Calculated properties

crystal & space group & functional & result \\
\hline
In8AlGaP2As8 & Pm & PET-OMat-S (machine-learned potential) & G$_{VRH}$ 28.52 GPa; Young's modulus (Voigt–Reuss–Hill average) 72.43 GPa; highest zone-center phonon frequency of the computed cell 329.4 cm⁻¹; In$_{4}$AlPAs$_{4}$–In$_{4}$GaPAs$_{4}$ mixing energy (R3m endmembers as reference) 0.204 meV per atom; ν$_{H}$ 0.270; theoretical Vickers hardness (H$_{v}$, empirical model) 4.306 GPa \\
VSn$_{4}$S$_{10}$ & C2/m, no. 12 & PET-OMat-S+D3(BJ) (machine-learned potential) & G$_{VRH}$ 21.84 GPa; Young's modulus (Voigt–Reuss–Hill average) 54.53 GPa \\
TaMoN$_{2}$ & P-3m1, no. 164 & PET-MAD-S 1.6 (machine-learned potential) & G$_{VRH}$ 183.6 GPa; Young's modulus (Voigt–Reuss–Hill average) 454.7 GPa; elastic constant C$_{11}$ 459.1 GPa; elastic constant C$_{12}$ 171.2 GPa; elastic constant C$_{13}$ 198.6 GPa; elastic constant C$_{33}$ 568.5 GPa \\
Ga$_{4}$As$_{3}$P & P-43m, no. 215 & DFT (LDA) & G$_{VRH}$ 48.46 GPa; Young's modulus (Voigt–Reuss–Hill average) 120.3 GPa; GaP–GaAs mixing energy (F-43m endmembers as reference) 6.158 meV per atom; ν$_{H}$ 0.241; theoretical Vickers hardness (H$_{v}$, empirical model) 7.318 GPa; speed of sound (longitudinal, polycrystalline) 5.253 km/s \\
In$_{2}$GaAl$_{2}$As$_{5}$ & Cm, no. 8 & MACE-MPA-0+D3(BJ) (machine-learned potential) & G$_{VRH}$ 27.30 GPa; Young's modulus (Voigt–Reuss–Hill average) 72.44 GPa \\
Ga$_{10}$SbP$_{7}$As$_{2}$ & Pm, no. 6 & PET-MAD-S 1.6 (machine-learned potential) & G$_{VRH}$ 44.65 GPa; Young's modulus (Voigt–Reuss–Hill average) 110.8 GPa; highest zone-center phonon frequency of the computed cell 377.3 cm⁻¹; Ga$_{5}$P$_{4}$As–Ga$_{5}$Sb$_{4}$As mixing energy (R3m endmembers as reference) 22.67 meV per atom \\
TiRuIrAl & P4mm, no. 99 & PET-MAD-S 1.6 (machine-learned potential) & G$_{VRH}$ 114.8 GPa; Young's modulus (Voigt–Reuss–Hill average) 289.1 GPa; elastic constant C$_{11}$ 366.9 GPa; elastic constant C$_{12}$ 138.1 GPa; elastic constant C$_{13}$ 97.75 GPa; elastic constant C$_{33}$ 398.1 GPa \\
In$_{6}$P$_{5}$As & C222, no. 21 & DFT (PBEsol) & G$_{VRH}$ 31.75 GPa; Young's modulus (Voigt–Reuss–Hill average) 82.10 GPa \\